First-principles data

| Formula | Symmetry | Case | Functional | Mean lattice thermal conductivity at 300 K by the Boltzmann equation in HSE06, with one element's mass changed [W/(m K)] | Lattice thermal conductivity in its best direction at 300 K by the Boltzmann equation in HSE06, with one element's mass changed [W/(m K)] | Lattice thermal conductivity in its worst direction at 300 K by the Boltzmann equation in HSE06, with one element's mass changed [W/(m K)] | Ratio of the best direction's lattice thermal conductivity to the worst's at 300 K by the Boltzmann equation in HSE06, with one element's mass changed | Mean lattice thermal conductivity with one isotope of each element at 300 K by the Boltzmann equation in HSE06, with one element's mass changed [W/(m K)] | Mean width of the phonons, as a share of their frequency, at 300 K by the Boltzmann equation in HSE06, with one element's mass changed [%] |
|---|---|---|---|---|---|---|---|---|---|
| La2HfO5 | Pnma | temperature: 300, mass of: Hf, mass: 48.0 | Boltzmann equation in the hybrid HSE06, with Hf's mass set to 48 | 4.66 | 6.73 | 3.61 | 1.87 | 4.67 | 2.54 |
| CuPN2 | I-42d | temperature: 300, mass of: Cu, mass: 6.9 | Boltzmann equation in the hybrid HSE06, with Cu's mass set to 6.9 | 37.91 | 47.02 | 33.35 | 1.41 | 38.05 | 0.84 |
| PtGeO4 | Fdd2 | temperature: 300, mass of: Pt, mass: 72.6 | Boltzmann equation in the hybrid HSE06, with Pt's mass set to 72.6 | 34.80 | 48.79 | 27.81 | 1.75 | 36.04 | 0.61 |
| SrThV2O8 | I-4 | temperature: 300, mass of: Sr, mass: 232.0 | Boltzmann equation in the hybrid HSE06, with Sr's mass set to 232 | 3.25 | 3.50 | 2.74 | 1.28 | 3.25 | 2.28 |
| ErHS | P-6m2 | temperature: 300, grain: 20, mass of: S, mass: 79.0 | Boltzmann equation in the hybrid HSE06, with S's mass set to 79 | 27.03 | 29.27 | 22.56 | 1.30 | 30.15 | 0.27 |
| BaMgSn2O6 | C2/m | temperature: 300, mass of: Sn, mass: 195.0 | Boltzmann equation in the hybrid HSE06, with Sn's mass set to 195 | 4.81 | 5.67 | 3.25 | 1.74 | 4.90 | 1.89 |
| HgBeSe2 | I-42d | temperature: 300, mass of: Hg, mass: 65.4 | Boltzmann equation in the hybrid HSE06, with Hg's mass set to 65.4 | 4.02 | 4.20 | 3.68 | 1.14 | 4.06 | 2.05 |
| zircon-type ScVO4 | I41/amd | temperature: 300, mass of: Sc, mass: 138.9 | Boltzmann equation in the hybrid HSE06, with Sc's mass set to 138.9 | 2.67 | 2.71 | 2.64 | 1.03 | 2.67 | 4.55 |
| Na2PtO2 | Immm | temperature: 300, mass of: Na, mass: 85.5 | Boltzmann equation in the hybrid HSE06, with Na's mass set to 85.5 | 11.75 | 24.13 | 5.50 | 4.38 | 11.79 | 1.64 |
| potassium yttrium tetrafluoride | P4/mmm | temperature: 300, mass of: K, mass: 6.9 | Boltzmann equation in the hybrid HSE06, with K's mass set to 6.9 | 5.02 | 6.30 | 2.47 | 2.55 | 5.02 | 4.60 |
| OsSiS | Pmn21 | temperature: 300, mass of: Os, mass: 300.0 | Boltzmann equation in the hybrid HSE06, with Os's mass set to 300 | 39.45 | 46.06 | 35.49 | 1.30 | 41.21 | 0.45 |
| CuAu-ordered Ga0.5Al0.5N | - | temperature: 300, grain: 20, mass of: Al, mass: 69.7 | Boltzmann equation in the hybrid HSE06, with Al's mass set to 69.7 | 230.55 | 235.20 | 221.25 | 1.06 | 290.26 | 0.18 |